- cubic tricopper silicide (Cu3Si) (Pm-3m): r2SCAN F_vib including zero-point energy at 50 K 34 meV per atom, F_vib including zero-point energy at 100 K 31 meV per atom, F_vib including zero-point energy at 200 K 15 meV per atom, F_vib including zero-point energy at 298 K -12 meV per atom, F_vib including zero-point energy at 600 K -136 meV per atom, F_vib including zero-point energy at 1000 K -361 meV per atom